Calculated properties

harmonic transition-state theory on RPBE//rev-vdW-DF2 predicts that the surface reaction CH<sub>3</sub>CH<sub>2</sub>I_ads → CH<sub>2</sub>CH<sub>2</sub>I_ads + H_ads on Ir(111) with 2.9 × 10¹⁴ cm⁻² of preadsorbed CH<sub>2</sub>CHCH<sub>2</sub> (slab cell with a surface area of 1.03 nm²) (remark: the layer rearranges into a higher form than its reference, and a lower one may exist; further bonds break past the saddle; the reactant is unbound in this method, so this means little) has a log₁₀ of the forward rate constant k<sub>f</sub> (s⁻¹) at 200 °C of 5.8, a log₁₀ of the forward rate constant k<sub>f</sub> (s⁻¹) at 300 °C of 6.9 and a log₁₀ of the forward rate constant k<sub>f</sub> (s⁻¹) at 400 °C of 7.7.
harmonic transition-state theory on optB88-vdW//rev-vdW-DF2 predicts that the reaction Rh(EtCp)(cod)* → Rh(cyclo[CH2CH2CHCHCH2CHCHCH])(EtCp)* + H* on Rh(211) precovered with 11.2 H per nm² (1.78 nm² cell, cod: 1,5-cyclooctadiene) (remark: the same calculation in rev-vdW-DF2 missed its lab check on clean surfaces' barriers; an adsorbate's ring lies on the surface, and has nearly left its metal; the barrier may be too high, as the path starts above the reactants' lowest state; may be too fast, as any rise to the separated fragments isn't counted) has a log₁₀ of the forward rate constant k<sub>f</sub> (s⁻¹) at 200 °C of 2.0, a log₁₀ of the forward rate constant k<sub>f</sub> (s⁻¹) at 300 °C of 3.9 and a log₁₀ of the forward rate constant k<sub>f</sub> (s⁻¹) at 400 °C of 5.2.
harmonic transition-state theory on optB88-vdW//rev-vdW-DF2 predicts that the reaction AlH3(N(CH3)3)* → AlH3* + N(CH3)3* on Mo(110) precovered with 5.3 Br per nm² (1.12 nm² cell) (remark: the same calculation in rev-vdW-DF2 missed its lab check on clean surfaces' barriers; the layer rearranges into a higher form than its reference, and a lower one may exist; it may split as it lands; only an estimate, as no saddle converged; may be too fast, as any rise to the separated fragments isn't counted) has a log₁₀ of the forward rate constant k<sub>f</sub> (s⁻¹) at 200 °C of -3.9, a log₁₀ of the forward rate constant k<sub>f</sub> (s⁻¹) at 300 °C of -0.7 and a log₁₀ of the forward rate constant k<sub>f</sub> (s⁻¹) at 400 °C of 1.5.
harmonic transition-state theory on optB88-vdW//rev-vdW-DF2 gives the reaction Ru(acac)2(CO)2* → Ru(CH3C(O)CHC(CH2)O)(acac)(CO)2* + H* on Ru(10-11) (acac: acetylacetonate) (remark: the same calculation in rev-vdW-DF2 missed its lab check on barriers; close to its periodic image, so may depend on the cell's size) a log₁₀ of the forward rate constant k<sub>f</sub> (s⁻¹) at 200 °C of 11.9, a log₁₀ of the forward rate constant k<sub>f</sub> (s⁻¹) at 300 °C of 12.0, a log₁₀ of the forward rate constant k<sub>f</sub> (s⁻¹) at 400 °C of 12.1, a common logarithm of the rate constant of the back reaction in s⁻¹ per site, at 300 °C and unit coverages of 3.2 and a base-10 logarithm of the reactive sticking coefficient at 300 °C of 0.0.